DFT results

In$_6$GaAlSb$_8$ [#160] / r²SCAN / mean atomic volume 33.7 Å^3/atom
MgZnTh2N4 [Pmm2] / revTPSS / average electron effective mass 0.26 mₑ